First-principles data

formula & space group & method & reflectivity at 450 nm [%] & reflectivity at 550 nm [%] & reflectivity at 633 nm [%] & reflectivity at 650 nm [%] \\
\hline
Cu1 Zn1 Zr4 & No. 124 & r2SCAN meta-GGA & 53 & 59 & 62 & 63 \\